DFT results

Ba2Ti2Fe2As4O [I4/mmm] by DFT-r2SCAN -> C* value in CIELAB colour space 4, perceptual lightness L* 69, color coordinate a* 0.00, b* value 4, minimum plasma energy over polarizations 0.76 eV, principal plasma energy ratio ħω_p,mid/ħω_p,max 0.95
monoclinic tantalum triselenide [P2₁/m, no. 11] by DFT-r2SCAN -> C* value in CIELAB colour space 9, perceptual lightness L* 66, color coordinate a* 6, b* value 6, principal plasma energy ratio ħω_p,mid/ħω_p,max 0.41, solar-weighted absorptance of a planar surface 56 %
cubic LaCu₃O₄ [Pm3̄n, no. 223] by DFT-r2SCAN -> C* value in CIELAB colour space 6, perceptual lightness L* 50, color coordinate a* -3, b* value -5, minimum plasma energy over polarizations 1.25 eV, principal plasma energy ratio ħω_p,mid/ħω_p,max 0.82